DFT-HSE06 gives AgSbTe (space group C2/m) a computed band gap of 0.0 eV. DFT-r2SCAN gives Y₂PS (space group R3̄m, No. 166) a field gradient Vzz (Y) of 0.51 ×10²¹ V/m², a field gradient's asymmetry (Y) of 0.00, a field gradient Vzz (P) of 0.58 ×10²¹ V/m², a field gradient's asymmetry (P) of 0.00, a field gradient Vzz (S) of -0.76 ×10²¹ V/m² and a field gradient's asymmetry (S) of 0.00. DFT-r2SCAN gives Cr₃Ni₂Rh₆ (space group P1̄, No. 2) a field gradient Vzz (Ni) of 0.89 ×10²¹ V/m², a field gradient's asymmetry (Ni) of 0.23, a quadrupole coupling size (Ni) of 3.49 MHz and a highest NQR line (Ni) of 1.76 MHz. r2SCAN+U+rVV10 predicts that CoMoSeO6 (space group P21212) has an electrons per atom (filled shells, O 2p) of 4.8 and a band centre from the valence band top (filled shells, O 2p) of -3.14 eV. r2SCAN+U gives Ba₂CdPuO₆ (space group P2₁/c, No. 14) a formation energy of -2.7 eV per atom. DFT-r2SCAN predicts that the 151Eu nuclear gamma resonance (NGR) spectrum of Eu₂ZnVO₂S₂ (space group P3m1, No. 156) has a mean isomer shift against EuF3 of -9.7 mm/s. DFT-r2SCAN predicts that CePt₅ (space group P6/mmm, No. 191) has an absorption of a small sphere in water (400 to 700 nm) of 13 μm²/μm³ and an absorption of a small sphere in water (700 to 1350 nm) of 3.6 μm²/μm³. DFT-r2SCAN gives LuRuO₄ (space group P2₁/c, No. 14) a Neel temperature of 254 K, a mean field temperature of 523 K, a Curie Weiss temperature of -622 K, a magnon bandwidth of 110 meV, a fastest magnon speed of 41 km/s and a slowest magnon speed of 13 km/s. r2SCAN+U gives Ni2Mn3W(PO4)6 (space group P1) an electrons per atom (filled shells, P 3p) of 1.0, a band centre from the valence band top (filled shells, P 3p) of -6.75 eV, an electrons per atom (filled shells, O 2p) of 5.0 and a band centre from the valence band top (filled shells, O 2p) of -4.73 eV. r2SCAN+U shifted to the HSE06 gap gives MgCrTi(PO₄)₃ (space group R3c, No. 161) a refractive index at 589 nm (across c) of 1.79 and a refractive index at 589 nm (along c) of 1.81. DFT-r2SCAN predicts that Tl₂BeSnF₆ (space group P1, No. 1) has an electron mass (at 12° from a) of 0.65 m_e, an electron mass (at 19° from [01−1]) of 1.2 m_e and an electron mass (at 16° from [011]) of 3.4 m_e. DFT-r2SCAN predicts that PdCuGa2 (space group P4/mmm) has a mean interband ε2 from 800 to 2500 nm of 36. r2SCAN+U gives Pu2O2Cl5 (space group Cmmm) a mean Bader basin volume (Pu) of 16.6 Å³, a mean Bader basin volume (O) of 16.6 Å³ and a mean Bader basin volume (Cl) of 30.6 Å³. r2SCAN+rVV10 predicts that Sr₂NCl₃ (space group C2/m, No. 12) has an electron mass (along b) of 7.7 m_e, an electron mass (at 2° from the normal to the ab plane) of 8.6 m_e and an electron mass (at 2° from a) of 26 m_e. DFT-r2SCAN gives BaEuCu₂Te₂F₂ (space group P4mm, No. 99) a field gradient Vzz (Ba) of 0.40 ×10²¹ V/m², a field gradient's asymmetry (Ba) of 0.00, a quadrupole coupling size (Ba) of 2.27 MHz, a highest NQR line (Ba) of 1.14 MHz, a field gradient Vzz (Eu) of 7.46 ×10²¹ V/m² and a field gradient's asymmetry (Eu) of 0.00. DFT-HSE06 gives RbNiUSe₃ (space group Cmcm, No. 63) a computed least direct gap of 1.62 eV. DFT-r2SCAN gives Hf6ZrAl (space group Amm2) a nearest neighbours (Hf–Al) of 3.05 Å, a nearest neighbours (Hf–Hf) of 3.08 Å and a nearest neighbours (Hf–Zr) of 3.10 Å. r2SCAN+rVV10 predicts that La₆SiSe₃S₂ (space group C2/m, No. 12) has a volume of 28 Å³ per atom. DFT-r2SCAN predicts that BiMgS₂Cl (space group C2/m, No. 12) has an electron effective mass of 0.48 electron masses. r2SCAN with spin–orbit coupling predicts that Ba₂CdZnAs₂F₂ (space group P4̄m2, No. 115) has a valence spin splitting of 0.00 meV, a conduction spin splitting of 0.00 meV and a conduction spin splitting coefficient α of 0.06 eV Å. r2SCAN+U predicts that Na₂Cu(CO₃)(SO₄) (space group P2₁/m, No. 11) has a magnetic moment of 0.1 μB per atom. DFT-r2SCAN predicts that Ca₂Pt₄SnSb₃ (space group P4̄m2, No. 115) has a mean Bader charge (Ca) of 1.47 e, a mean Bader charge (Pt) of -1.14 e, a mean Bader charge (Sn) of 0.60 e and a mean Bader charge (Sb) of 0.34 e. r2SCAN+rVV10 gives C₁₀H₁₀N₈ (space group P2₁/c, No. 14) a gap slope with pressure of -133 meV/GPa, a computed gap slope with log volume of 2.03 eV, a computed least direct gap slope with log volume of 1.73 eV and a hydrostatic bulk modulus of 15.2 GPa. DFT-r2SCAN gives Zr₄PdSn (space group P4/mcc, No. 124) a formation energy of -0.4 eV per atom. DFT-r2SCAN predicts that Mg₅Nb₃N₈ (space group R3̄m, No. 166) has a colour CIELAB (L*) of 59, a colour CIELAB (a*) of -2, a colour CIELAB (b*) of -5 and a colour CIELAB (C*) of 5. DFT-r2SCAN predicts that ScZr4N5 (space group I4/m) has a daylight through a 10 nm film of 75 %, a width of hyperbolic range of 0.00 eV and a mean interband ε2 from 800 to 2500 nm of 20. r2SCAN with spin–orbit coupling gives Li2Ba2UO6 (space group R-3m) a valence spin splitting of 0.00 meV, a valence spin splitting coefficient α of 0.00 eV Å, a conduction spin splitting of 0.00 meV and a conduction spin splitting coefficient α of 0.00 eV Å. r2SCAN+rVV10 gives La₄SbP₃ (space group Pmmm, No. 47) a band centre from the Fermi level (filled shells, Sb 5p) of -1.50 eV, an electrons per atom (filled shells, P 3p) of 4.0 and a band centre from the Fermi level (filled shells, P 3p) of -1.60 eV. r2SCAN+rVV10 gives C₉H₁₆N₃O₂P (space group P2₁, No. 4) a distance to the next valence band of 0.00 eV. DFT-r2SCAN predicts that Nb6NiRu (space group Pm-3) has a log moment slope with log volume of 10.5 and a hydrostatic bulk modulus of 204 GPa. DFT-r2SCAN predicts that Ni₄Cu₃Si (space group I4/mmm, No. 139) has a plasma frequency of 5.39 eV, a rms Fermi velocity of 5.54 ×10⁵ m/s, a resistivity times mean free path of 9.69 ×10⁻¹⁶ Ω m², a lowest plasma frequency of 4.79 eV, a highest plasma frequency of 6.43 eV and a resistivity times mean free path along best axis of 6.92 ×10⁻¹⁶ Ω m². r2SCAN+rVV10 predicts that AuSn₂As₃ (space group Cc, No. 9) has an electrons per atom (filled shells, Au 5d) of 9.6, a band centre from the Fermi level (filled shells, Au 5d) of -4.62 eV, an electrons per atom (filled shells, Sn 5s) of 1.4, a band centre from the Fermi level (filled shells, Sn 5s) of -8.33 eV, an electrons per atom (filled shells, Sn 5p) of 2.2 and an electrons per atom (filled shells, As 4s) of 1.7.